Computed values

crystal, symmetry, system, method, remark, Fermi contact term for ⁶⁹Ga [MHz], ⁶⁹Ga anisotropic hyperfine parameter b (A∥ = a + 2b) [MHz]
GaN (gallium(III) nitride), -, "complex of a gallium vacancy and an interstitial fluorine atom, charge +1, spin 3/2, about C3v symmetry, nucleus: Ga with 4 N at 1.94 to 1.98 Å, 4.94 Å from the atom with the most spin", HSE06, a state with opposed spins is lower; the ground state is unsure; the isotropic part lacks core polarization, -2.88, 0.33
beta-gallium(III) oxide, C2/m, "nitrogen incorporated on the oxygen sublattice, charge 0, spin 1/2, on the O site with 3 Ga at a mean 1.87 Å, about Cs symmetry, nucleus: Ga with 4 O at 1.83 to 1.86 Å, 3.39 Å from the atom with the most spin, mean of 2 alike", HSE06, the isotropic part lacks core polarization, -6.23, 0.39